formula  symmetry  case  functional  remark  result
Nb3SeO8  C2/m  -  r2SCAN+D3(BJ)  -  lowest optical phonon frequency at Γ (imaginary shown as negative) -395.1 cm⁻¹
Ir3Te8  R-3  -  optB88-vdW  -  atomic volume 26 Å3/atom
BaGeZn  P63/mmc  +1.6% biaxial strain parallel to (0001)  r2SCAN meta-GGA  without LO-TO splitting  highest optical phonon frequency at Γ 178 cm⁻¹
Ca4CdSrTe6  C2/m  -  HISS+SOC  -  atomic volume 33 Å3/atom
AlB2GaSb4  Pmm2  +3% biaxial (001) strain at constant perpendicular cell length  r2SCAN meta-GGA  doubtful: the gap is so narrow that the bands may be crossed or inverted  computed minimum direct energy gap 0.040 eV
Mg6O7Zn  I4/mmm  -  GGA-PBEsol  -  electron effective mass m* 0.40 mₑ
Al2PSb  R3m  -4.5% biaxial strain parallel to (10-10)  r2SCAN meta-GGA  -  atomic volume 23 Å3/atom
Sc3SnO  Pm-3m  -  SCAN  -  atomic volume 17 Å3/atom
BiCa4Cl2P  P2/m  -  GGA-PBEsol  -  directional harmonic mean hole mass ⟨1/m_h*⟩⁻¹ 0.329 mₑ; isotropic shear modulus μ (Hill approximation) 15.99 GPa; Young's modulus (Voigt–Reuss–Hill average) 41.04 GPa; maximum zone-centre vibrational frequency of the computational cell 257.3 cm⁻¹; ν (Hill average) 0.283; longitudinal wave velocity of the polycrystalline aggregate 3.841 km s⁻¹
rhombohedral CuO2Sc  -  -2.4% axial strain in the [0001] direction  GGA-PBEsol  without LO-TO splitting  highest optical phonon frequency at Γ 721 cm⁻¹
Se2Te2TiZr  P3m1  -  r2SCAN+D3(BJ)  -  unit cell dimension a 3.774 Å; c-axis length 12.89 Å; density 5.770 g/cm^3; nearest-neighbor distance averaged over all atoms 2.688 Å; distance from tellurium to the closest atom in its first coordination shell 2.807 Å; first-shell Te bond distance (max.) 2.892 Å
FNa3Te  Pm-3m  +3.6% axial strain in the [111] direction  r2SCAN meta-GGA  without LO-TO splitting  highest optical phonon frequency at Γ 229 cm⁻¹
Cd2SiO4  I4/mmm  -  r2SCAN meta-GGA  -  density 7.205 g/cm^3; nearest-neighbor distance averaged over all atoms 1.926 Å; unit cell dimension a 3.519 Å; c-axis length 11.80 Å; ⟨d⟩ from the Cd site to its 9 NNs 2.475 Å
AsP2Sc6Se3  C2/m  -  r2SCAN meta-GGA  -  avg. distance from As to its 6 NNs 2.743 Å; avg. distance from P to its 6 NNs 2.684 Å
1T-hafnium(IV) telluride  P-3m1  at 1.5 gigapascals  rev-vdW-DF2  -  atomic volume 30 Å3/atom
Ba2Br5SbSr2  Immm  -  vdW-DF-cx  -  directional harmonic mean hole mass ⟨1/m_h*⟩⁻¹ 0.559 mₑ
CuScSi  P63/mmc  -0.8% biaxial strain parallel to (0001)  GGA-PBEsol  -  lowest optical phonon frequency at Γ (imaginary shown as negative) -158.3 cm⁻¹
AgNaSe4Y2  P2/m  -1% axial strain in the [010] direction  SevenNet-l3i5 (machine-learned potential)  -  strain energy per atom 0.551 meV per atom; uniaxial stress σ (positive in tension) -0.694 GPa
K2YO6Br  Fm-3m  on the lattice of K2YO6I  r2SCAN meta-GGA  -  computed electronic band gap 0.9 eV
La2O  P4/mmm  -  HSE06 hybrid DFT  -  density of states within about 0.2 eV of the Fermi energy 0.757 states/eV per atom; average band velocity magnitude at E_F 5.129 10⁵ m/s
BaBiO6V  P312  -  r2SCAN meta-GGA  doubtful  directional harmonic mean hole mass ⟨1/m_h*⟩⁻¹ 2.227 mₑ
AgAlSTe  Cc  -  HSE06 hybrid DFT  -  enthalpy of formation -0.7 eV per atom
Cd3MnO4  Pmmm  -  GGA-PBEsol  not the ground state  atomic volume 12 Å3/atom
AsAu2Ga2P2Sb  P2  -  HSE06 hybrid DFT  -  computed electronic band gap 0.0 eV
Ga2PtRh3  P2/m  +3% biaxial (001) strain at constant perpendicular cell length  HSE06 hybrid DFT  -  density of states within about 0.2 eV of the Fermi energy 0.512 states/eV per atom; strain energy per atom 36.00 meV per atom; mean in-plane stress σ_∥ (positive = tensile) 12.58 GPa
Cu2S2Se2SiZn  Fmm2  -3% biaxial (001) strain at constant perpendicular cell length  GGA-PBEsol  doubtful: two programs disagree under PBEsol  strain energy per atom 20.76 meV per atom
ILaNa2O6  R-3  -  r2SCAN meta-GGA  -  enthalpy of formation -1.8 eV per atom
double perovskite strontium aluminum tantalate  -  [001] axis strained by +2.4%, remaining dimensions unchanged  GGA-PBEsol  -  computed electronic band gap 3.5 eV
dihafnium sulfide  P63/mmc  +2.4% biaxial (10-10) strain at constant perpendicular cell length  r2SCAN meta-GGA  -  nearest-neighbor distance averaged over all atoms 2.667 Å; distance from hafnium to the closest atom in its first coordination shell 2.667 Å; first-shell Hf bond distance (max.) 2.682 Å
MnVCo6Ga4  C2/m  -  SevenNet-0 (machine-learned potential)  -  enthalpy of formation -0.3 eV per atom
Hf2Pt2SbTl  I-42d  -  r2SCAN meta-GGA  -  atomic volume 22 Å3/atom
La2PdRh  P4/mmm  -  HSE12s  -  computed electronic band gap 0.0 eV